Formula & System & Theory & Remark & Specific resistance added to the clean boundary's [fΩ m²] & Specific resistance [fΩ m²] & Mean electron reflection probability [%] & Landauer conductance per area [×10¹⁵ S/m²] \\
\hline
Cu at the Σ3 (110) twist grain boundary in bcc Mo & substituting for Mo, 4.75 solute atoms per nm² & r2SCAN + Landauer transport & this method missed its lab check on pure metals' clean boundaries; may not be converged & 0.113 & 0.873 & 50.3 & 0.5758 \\
Sc at the Σ9 (221)[1-10] symmetric tilt grain boundary in fcc Cu & substituting for Cu, 5.21 solute atoms per nm² & r2SCAN + Landauer transport & this method missed its lab check on pure metals' clean boundaries; the solute changed the boundary's structure; may not be converged & 0.255 & 0.505 & 36.5 & 0.7240 \\